Calculated properties

Task: estimate the r2SCAN+rVV10 result for zinc-blende cadmium monoxide.
Answer: relative energy of the rock-salt form -131 meV per atom

Task: estimate the r2SCAN result for Mn14CoGe (space group Pm-3m).
Answer: magnetic moment 0.60 μB/atom

Q: What does r2SCAN give for Ba2 Hf1 Nb4 O9 (space group P4/mmm, tetragonal)?
A: The formation energy is -2.97 eV/atom.

Task: estimate the r2SCAN result for B2 Co3 (space group P2_1/c, monoclinic).
Answer: formation energy -0.19 eV/atom